TiNbSn4 (I4/mcm) by r²SCAN -> dip position in the reflection spectrum 400 nm, minimum reflectance of the dip 47 %
CeO (Fm-3m) by r2SCAN+U -> dip position in the reflection spectrum 560 nm, minimum reflectance of the dip 45 %
Ca3Ga2Ge2 (C2/m) by r²SCAN -> dip position in the reflection spectrum 530 nm, minimum reflectance of the dip 41 %
Sc3IrZn3Ge2 (P-62m) by r²SCAN -> dip position in the reflection spectrum 530 nm, minimum reflectance of the dip 40 %
KHf4CN4 (R-3m) by r²SCAN -> dip position in the reflection spectrum 480 nm, minimum reflectance of the dip 21 %
LaAgAl2Si (I4mm) by r²SCAN -> dip position in the reflection spectrum 520 nm, minimum reflectance of the dip 51 %
Ca5InGa4 (P4/mmm) by r²SCAN -> dip position in the reflection spectrum 480 nm, minimum reflectance of the dip 45 %
La2Pt3CuZn4 (P-4m2) by r²SCAN -> dip position in the reflection spectrum 480 nm, minimum reflectance of the dip 44 %